First-principles data

According to DFT-PBEsol, the band of the antisymmetric C-H stretch of CH3 bonded to Si (6 modes per cell) at the reacting site before the step O-SiMe3* + GaMe3 → O-GaMe2* + SiMe4 (earlier: SiMe3(NMe2) binds at O-H and loses NMe2 as HNMe2) on alpha-cristobalite SiO₂ (101) surface carrying 4.9 × 10¹⁴ single silanols/cm² (simulation cell of 1.6 nm²) (remark: not checked against measurements; rough, from few k-points) has an in-plane infrared intensity Ix + Iy per cell of 15 km/mol.

According to r2SCAN+rVV10, the band of the bend of SiH bonded to three Ru (mixed with the antisymmetric stretch of H bonded to Ru and Si; the 2nd highest in wavenumber of 3 such; one mode per cell) at the reacting site before the step Cl* + SiH3* → SiH3Cl (earlier: SiH3Cl dissociates at its bond to Cl) on bare Ru(0001) surface (simulation cell of 1.0 nm²) (remark: not checked against measurements) has an out-of-plane IR intensity per cell of 0.9 km/mol.

According to DFT-PBEsol, the band of the Ge-Si stretch of SiH bonded to two Cl and Ge (one mode per cell) at the reacting site after the step SiH2Cl2(g) → SiHCl2* + H* (at the two atoms of one dimer (bare Ge and bare Ge)) on clean Si(001)-(2×1) surface (simulation cell of 2.4 nm²) (remark: not checked against measurements; the product may have lower forms; rough, from few k-points) has an in-plane infrared intensity Ix + Iy per cell of 1.6 km/mol.

At the r2SCAN+rVV10 level, the band of the up-and-down vibration of H bonded to three Mo (mixed with the in-plane vibration of H bonded to three Mo; one mode per cell) at the reacting site before the step NMe2* + H* → HNMe2 (earlier: HNMe2 dissociates at a bond to H) on bare Mo(110) surface (simulation cell of 1.1 nm²) (remark: not checked against measurements) shows an out-of-plane IR intensity per cell of 0.9 km/mol.

According to DFT-PBEsol, the band of the scissor of CH2 bonded to C and Si (one mode per cell) at the reacting site after the step O-H* + Si(nPr)Cl3 → O-Si(nPr)Cl2* + HCl on hydroxylated m-HfO₂(1̄11) (2.3 terminal OH and 2.3 μ-OH per nm²) (simulation cell of 1.3 nm²) (remark: not checked against measurements; the product may have lower forms) has an out-of-plane IR intensity per cell of 1.3 km/mol.

At the rev-vdW-DF2 level, the band of the symmetric Mo-Cl stretch of Cl bonded to Mo (one mode per cell) at the reacting site after the step N-H* + MoCl5 → N-MoCl4* + HCl on β-Si₃N₄(0001) with NH₂ and NH coverages of 6.0 and 6.0 nm⁻² (simulation cell of 1.5 nm²) (remark: not checked against measurements; other bonds also changed, which the equation doesn't show; the product may have lower forms; less sure, as it couples to atoms that were held) shows an out-of-plane IR intensity per cell of 8.6 km/mol.

According to DFT-PBEsol, the band of the antisymmetric C-H stretch of CH3 bonded to N (the lower in wavenumber of 2 such; 9 modes per cell) at the reacting site after the step S-H* + Hf(NMe2)4 → S-Hf(NMe2)3* + HNMe2 on Ge(100)-(2×1) with 0.5 ML SH and 0.5 ML H (one of each on every dimer, SH all on one side of the row) (simulation cell of 1.3 nm²) (remark: not checked against measurements; the product may have lower forms; rough, from few k-points) has an in-plane infrared intensity Ix + Iy per cell of 270 km/mol.

According to DFT-PBEsol, the band of the bend of OH bonded to Ga and In (mixed with the bend of OH bonded to two Zn; the lower in wavenumber of 2 such; one mode per cell) at the reacting site before the step O-SiH3* + H2O → O-SiH2(OH)* + H2 (earlier: SiH3(NiPr2) binds at O-H and loses NiPr2 as HNiPr2) on amorphous InGaZnO₄ with 6.9 OH/nm² (simulation cell of 1.2 nm²) (remark: not checked against measurements; one small patch, and a learned potential made the glass; rough, from few k-points) has an in-plane infrared intensity Ix + Iy per cell of 6.3 km/mol.

At the rev-vdW-DF2 level, the band of the N-Hf stretch of Hf bonded to three Cl and N (mixed with the Ti-N stretch of N bonded to Hf and five Ti; one mode per cell) at the reacting site after the step HfCl4 → HfCl3* + Cl* on bare (100) surface of TiN (simulation cell of 1.2 nm²) (remark: not checked against measurements; the product may have lower forms) shows an out-of-plane IR intensity per cell of 0.3 km/mol.

According to r2SCAN+rVV10, the band of the bend of SiH bonded to two Ge and Si (4 modes per cell) at the reacting site before the step H* + H* → H2(g) (at the two atoms of one dimer (Si-H and Si-H)) on otherwise clean Si0.25Ge0.75(001)-2×1 (simulation cell of 2.5 nm²) (remark: not checked against measurements) has an out-of-plane IR intensity per cell of 0.5 km/mol.

According to r2SCAN+rVV10, the band of the S-H stretch of hydrogen-bonded SH2 bonded to Zn (the lower in wavenumber of 2 such; one mode per cell) at the reacting site before the step S-H* + HfCl4 → S-HfCl3* + HCl on H₂S-covered zinc-blende ZnS(110) (one molecule per topmost Zn, degree of dissociation into SH and H equal to 1/3) (simulation cell of 1.2 nm²) (remark: not checked against measurements) has an out-of-plane IR intensity per cell of 0.1 km/mol.

According to DFT-PBEsol, the band of the O-H stretch of OH bonded to Al (one mode per cell) at the reacting site after the step O-H* + MoO2Cl2 → O-MoO2Cl* + HCl on AlN(101̄0) slab with a single H adsorbed on every top-layer N and a single OH on every top-layer Al (simulation cell of 0.9 nm²) (remark: not checked against measurements; the product may have lower forms) has an out-of-plane IR intensity per cell of 20 km/mol.